First-principles data

## otherwise H-terminated Si(110), band of the Ge-H stretch of GeH bonded to Si (one mode per cell) at the reacting site after the step GeH3* → GeH* + H2(g) (at two bonded surface atoms (Si-GeH3 and Si-H)), simulation cell of 1.3 nm²
rev-vdW-DF2 results
remark: the product may have lower forms
mean length of the stretching bonds: 1.597 Å

## densified SiO2 glass, reaction Si-O + HF → Si-F + H-O of one molecule with one Si-O bond, single typical site: bond length 1.62 Å, Si under attack with 4 O neighbors, departing O with 2 Si neighbors and a bond angle of 139°
r2SCAN on r2SCAN+rVV10 geometries results
remark: the same calculation in r2SCAN+rVV10 missed its lab check on reaction energies; the glass is a bond-switching model; the attacked bond doesn't fully break
reaction energy (from the free gas and the empty glass, negative if favourable): 0.75 eV

## beta1-Cu3Al
r²SCAN results
remark: the lattice has imaginary phonons at 295 K in one or more functionals
lattice constant a: 5.7813 Å
experiment: a = 5.84 Å (DO_3)

## gas-phase ion-pair formation e⁻ + HfF2(NMe2)2 → HfF2(NMe2)⁺ + NMe2⁻ + e⁻
r2SCAN-D4//ωB97X-D3(BJ) results
remark: not checked against measurements
thermochemical threshold energy at 0 K: 10.24 eV

## gaseous Ir(CO)3, name: tricarbonyliridium
binary-encounter-Bethe (BEB) theory on Hartree-Fock orbitals with an ωB97M-V threshold results
remark: not checked against measurements; Hartree-Fock's electronic state may differ from DFT's
total electron-impact ionization cross section at 50 eV: 11.7 Å²
total electron-impact ionization cross section at 70 eV: 12.9 Å²
total electron-impact ionization cross section at 100 eV: 13.1 Å²
total electron-impact ionization cross section at 200 eV: 11.1 Å²
total electron-impact ionization cross section at 500 eV: 6.86 Å²
total electron-impact ionization cross section at 1000 eV: 4.26 Å²

## unsupported 8-cation-layer (011) slab cleaved from ferroelectric o-HfO2 (Pca21), P ∥ c, 2 × (O → 2 F) per face, 37 Å² cell
r2SCAN+rVV10 results
remark: not checked against measurements
mean cation Bader charge in cation layer 1 (counted from the polarization's positive face): 2.68 e
mean cation Bader charge in cation layer 2 (counted from the polarization's positive face): 2.68 e
mean cation Bader charge in cation layer 3 (counted from the polarization's positive face): 2.66 e
mean cation Bader charge in cation layer 4 (counted from the polarization's positive face): 2.66 e
mean cation Bader charge in cation layer 5 (counted from the polarization's positive face): 2.66 e
mean cation Bader charge in cation layer 6 (counted from the polarization's positive face): 2.66 e

## CH3C(CH3)NCCH2 surface species on a NiSi2(111) slab with silicon termination
RPBE//rev-vdW-DF2 results
remark: the same calculation in rev-vdW-DF2 missed its lab check
formation energy (against CH4(g), NH3(g) and H2(g)): 6.56 eV

## gas-phase reaction AlMe2(Me-amd) → AlMe2 + Me-amd, Me-amd: N,N'-dimethylacetamidinato
PBE0-D3(BJ) results
shortest Al-N distance to the leaving ligand in the reactant: 1.939 Å
longest Al-N distance to the leaving ligand in the reactant: 1.943 Å
total Wiberg-Mayer bond order to the leaving ligand: 0.98
Bader charge on the leaving ligand in the reactant: -0.83 e
electronic dissociation energy to unrelaxed fragments: 524 kJ/mol

## monoclinic HfO2(001) sandwiched between TaN(001) electrodes, Ta atom (bonded to 4 N at 2.13 to 2.33 Å and 1 Ta at 3.09 Å; 2.2 Å into the electrode from the electrode's outer plane) in a stack
r2SCAN ΔSCF results
remark: atoms' shifts narrowly missed their lab check; one small model of the interface; the stack has a lower, rebuilt form
difference of the Ta 4f binding energy from that of gaseous TaF5 (the solid's counted from the Fermi level, and the gas's from the vacuum level): -12.37 eV
core-level Ta 4f binding-energy shift (relative to the mean line inside the electrode): -0.42 eV

## Zr5GeSb3 (space group P63/mcm), r²SCAN geometry
r2SCAN with spin–orbit coupling results
ballistic conductance per area (across the (0001) plane): 0.354 ×10¹⁵ S/m²
ballistic conductance per area (across the (10-10) plane): 0.246 ×10¹⁵ S/m²
ballistic conductance per area (across the (11-20) plane): 0.248 ×10¹⁵ S/m²
ballistic conductance per area (across the (10-11) plane): 0.320 ×10¹⁵ S/m²

## AcBbA BcCaB-stacked α-In2Se3 bilayer with the fourfold-coordinated sides facing inward, P⊥ = 0.5 GPa, sites bottom → top, anions uppercase
rev-vdW-DF2 results
remark: not checked against measurements; a layer's own planes slip at some shifts, so it may keep its form only by symmetry
valence band maximum relative to the vacuum above: -6.486 eV
conduction band minimum relative to the vacuum above: -6.030 eV

## adsorbed HBr on amorphous Al2O3 at an OH coverage of 7.2 groups per nm², coverage 0.90 per nm², reacted: split into Br (unbound) and H (on O), 1 Br-H bond opened
ωB97M-V//r2SCAN+rVV10 results
remark: not checked against measurements; one small patch, and a learned potential made the glass; the surface is metastable, as it has a lower form; other products may be lower
reactive adsorption energy from the gas (negative if exothermic): -1.44 eV

## a-InGaZnO4 at a low density of 5.24 g/cm³, In atom (bonded to 5 O; to 4 O without the defect; 2.41 Å from the defect) at interstitial H (charge -1; as a hydroxyl; nearest metals In at 2.4 Å, In at 2.5 Å, Zn at 2.6 Å, Zn at 2.8 Å and Ga at 3.1 Å)
r²SCAN results
remark: such values missed their lab check, which had only other elements; a learned potential made the glass; metals trap two of the electrons, and in HSE06 such forms are almost never as stable as charge +1; includes a lasting rearrangement of the glass
quadrupole coupling C_Q of ¹¹⁵In: -207 MHz
field-gradient asymmetry η: 0.24

## bare Mo(110) slab, MoCl5 adsorbed on a full inhibitor layer of 1-octanethiol (bound by OctSH → C8H17S* + ½ H2; 5.9 per nm²), lateral cell area 1.54 nm², under 10 Pa of gas
transition-state theory on r2SCAN+rVV10 results
remark: not checked against measurements; the adsorbed precursor is ionized, so this holds only at about one per cell; with estimated vibrations
log10 of the equilibrium fractional coverage by the intact molecule, ignoring reactions (400 °C): -4.3

## one adsorbed Ir atom on the bare (110) surface of InP
r2SCAN+rVV10 results
remark: this method missed its lab check on barriers; the adatom is metastable, as it's lower once it enters or rearranges the surface; it may sink or react before it hops; it lies within the top layers, so is no ordinary adatom
hopping diffusion barrier in the second easiest direction: 1.740 eV

## CO/chlorinated rutile-TiO2(110) (Cl_t 2.6 nm⁻², Cl_br 2.6 nm⁻²), undissociated, 0.87 molecules/nm²
r2SCAN+rVV10 results
remark: not checked against measurements; depends on the slab's thickness
adsorption energy (negative if bound): -0.62 eV